DFT results

Sr3CaSi2O8 in C2/c by HSE06 => calculated least direct gap 6.36 eV
Sc<sub>4</sub>Sr<sub>3</sub>O<sub>9</sub> in No. 146 by r2SCANh => magnetic moment 0.00 μB per atom
orthorhombic SnPd<sub>2</sub> by r2SCAN => shear modulus 22 GPa, Young's modulus 63 GPa
Ni<sub>5</sub>Mn<sub>3</sub> in No. 65, (2 2 1) facet by r2SCAN => adsorption energy of whole NH3 in r2SCAN -0.83 eV
Ti2Ta4Nb5 in P-1, (01-1) surface by r2SCAN => work function 3.88 eV
Mg2Zr5O12 in P-1 by HSE06 => calculated least direct gap 5.72 eV, calculated band gap with spin-orbit coupling 5.70 eV
Mo<sub>5</sub>Tl<sub>4</sub>O<sub>17</sub> in No. 2 by r2SCAN => bulk modulus 24 GPa
MoWTa in No. 42 by r2SCAN => volume 16.4 Å³ per atom
NbTeSe in R3m by r2SCAN => shear modulus 20 GPa, Young's modulus 48 GPa
LuLaO<sub>3</sub> in No. 62 by r2SCAN => elongation of the equilibrium shape 1.038, flatness of the equilibrium shape 1.04, mean surface energy of the equilibrium shape 1.23 J/m², formation energy of a 5 nm particle -3.639 eV per atom, sphericity of the equilibrium shape 0.93
Sr2ZnAsN in P21/m by r2SCAN+rVV10 => bulk modulus 59 GPa
CrCoSr<sub>2</sub>O<sub>6</sub> in No. 8 by r2SCAN+U => formation energy -2.27 eV per atom
InCd<sub>2</sub>NaTe<sub>4</sub> in No. 121 by r2SCAN+rVV10 => formation energy -0.60 eV per atom
Nb<sub>8</sub>InCo<sub>7</sub>Sr<sub>16</sub>O<sub>48</sub> in No. 225 by r2SCAN+U => electron mass in the lightest direction 0.65 mₑ, electron mass in the heaviest direction 0.65 mₑ, electrons' distance to the next band at their edge 0.00 eV, electrons' least distance to the next band, among the states near their edge 0.00 eV, distance from the electrons' edge to the other spin's 0.00 eV, hole mass in the lightest direction 6.52 mₑ
Mo<sub>6</sub>AgS<sub>8</sub> in No. 148, (3-1-21) facet by r2SCAN => surface energy 0.64 J/m²
Zr5N2 in C2/c, (100) surface by PBEsol => surface energy 2.03 J/m²